TlCuPu2Se4 (Cmcm) by r²SCAN+rVV10 => mean Bader basin volume (Tl) 29.8 Å³, mean Bader basin volume (Cu) 14.4 Å³, mean Bader basin volume (Pu) 21.4 Å³, mean Bader basin volume (Se) 31.2 Å³
K2PbPuSe4 (P2/m) by r²SCAN+rVV10 => distance to the next valence band of its spin 0.33 eV
Sn6AsSe3S2 (C2/m) by r²SCAN+rVV10 (remark: metallic, and in good metals electrons carry most of the heat) => bulk over shear modulus 2.19, longitudinal sound speed 3.95 km/s, transverse sound speed 2.10 km/s, mean sound speed 2.35 km/s, Debye temperature 239 K, minimum lattice thermal conductivity 0.53 W/(m K)
BaCuF5 (C2/m) by hybrid DFT (HSE06) => theoretical least direct gap 3.32 eV